Formula  Space group  System  Theory  Depth of the donor charge transition level from the CBM [eV]  Acceptor transition level relative to the valence band maximum [eV]  Deepest defect energy level (above the VBM or below the CBM, whichever is closer) [eV]
CaMgZnAs2  P3m1, No. 156  As vacancy  r2SCAN, against HSE06's band edges  0.54  1.20  0.54